Calculated properties

Task: estimate the r2SCAN+rVV10 result for tetragonal TaNi5Te2 (I4/mmm, tetragonal).
Answer: exfoliation energy 34.8 meV/Å² and exfoliation energy without the dispersion term 10.7 meV/Å²

Q: What does r2SCAN give for cubic BiInSn6Te8 (Fm-3m, cubic)?
A: The energy above competing phases is 20 meV/atom and the states at Fermi level is 0.00 per eV per atom.

Q: What does an optimally tuned hybrid with spin-orbit coupling give for orthorhombic K7AsS2 (Cmcm, orthorhombic)?
A: The calculated band gap is 2.2 eV.

Q: What does the study of a defect (r2SCAN, against HSE06's band edges, with one trapped carrier's self-interaction removed) give for As on Se's site in ZnBeSe2 (Pna21)?
A: The defect's formation energy in mid-gap, under the growth that favours it is 0.19 eV.

Q: What does HSE06 give for rhombohedral Rb3Rh2I9 (R3m, rhombohedral)?
A: The calculated least direct gap is 1.89 eV and the calculated band gap with spin-orbit coupling is 1.52 eV.

Q: What does r2SCAN give for tetragonal Mn4FeCr7N12 (P4mm, tetragonal)?
A: The largest atomic moment is 3.34 μB, the magnetisation is 0.00 T, the size of the spin polarisation at Fermi level is 0.00 % and the lead of parallel spins over the best other order is -133 meV per magnetic atom.

Q: What does r2SCAN+rVV10 give for the (0001) surface of In3Se3S (P-3m1)?
A: The ionization potential is 6.2 eV.

Q: What does r2SCAN give for the tetragonal In2GaAlAs4(110) surface (I-4, tetragonal)?
A: The surface energy is 0.7 J/m2.